* solid Os(C7H7O)(C5H5) (C7H7O has SMILES CC([O-])=C1C=CC=C1), molecular crystal, space group P21/c, Z = 4 in the primitive cell, hypothetical structure based on the Ru analogue: r2SCAN+rVV10//rev-vdW-DF2 (remark: the same calculation in rev-vdW-DF2 missed its lab check on differences between like compounds; melting and decomposition are ignored) log10 of the vapor pressure in Pa (25 °C) -3.8, log10 of the vapor pressure in Pa (75 °C) -0.9, log10 of the vapor pressure in Pa (125 °C) 1.3, log10 of the vapor pressure in Pa (175 °C) 3.0, sublimation temperature at a vapor pressure of 1 Torr 421 K
* amorphous In-Zn oxide (In:Zn = 2:1), O atom (bonded to 2 In and 2 Zn; 3.79 Å from the defect) at an O vacancy (charge 0; the missing O was bonded to 3 In and 1 Zn; nearest metals Zn at 1.8 Å, In at 1.8 Å, In at 2.5 Å, In at 2.7 Å and Zn at 3.8 Å): r²SCAN (remark: such values missed their lab check; a learned potential made the glass) quadrupole coupling C_Q of ¹⁷O -3.35 MHz, field-gradient asymmetry η 0.13
* third transition state in the aqueous cleavage of the Si-H bond of Si(OH)3-H by acid hydrolysis with H3O⁺, 3 further explicit waters, etchant at 1 mol/L, associative path; at this point: Si-H breaks and 2 H transfers: B3LYP-D4/C-PCM Si-H distance (bond to the leaving group) 1.715 Å, magnitude of the imaginary frequency 659 cm-1
* Br-Si(100) surface (2×1, 1 Br on each dimer atom), etch step (*Si)2SiBr2 + H2O(g) → (*Si)SiBr2(OH) + *SiH (H2O breaking the Si-Si back bond; once the site has reacted with 1 Br2), 1.18 nm² slab model: HSE06-D3(BJ)//r2SCAN+rVV10 (remark: includes the strain of a crowded layer; its k-points omit Γ, so the gap may be too wide; one ligand starts as a bridge to another atom; other bonds change too) calculated gap of the thin slab with its surface states (with the products adsorbed) 2.10 eV